compound  case  theory  net restoring force F acting on the recoiling GeF at 15.71 fs [eV/Å]  net restoring force F acting on the recoiling GeF at 33.33 fs [eV/Å]  net restoring force F acting on the recoiling GeF at 52.95 fs [eV/Å]  net restoring force F acting on the recoiling GeF at 75.83 fs [eV/Å]  net restoring force F acting on the recoiling GeF at 98.71 fs [eV/Å]  net restoring force F acting on the recoiling GeF at 121.6 fs [eV/Å]
pristine Ge(100) in the p(2×2) buckled-dimer reconstruction after an uptake of 12.5 F atoms nm⁻²  recoil ejection of GeF from the surface, outward-normal kick to the whole GeF group, 2 Ge-Ge and 2 Ge-F bonds to the surface, Ge 1.73 Å below the highest atom, 1.28 nm² cell, 0 K, one trajectory, 5.754 eV recoil  r2SCAN molecular dynamics  3.17  2.14  0.60  0.61  0.77  0.62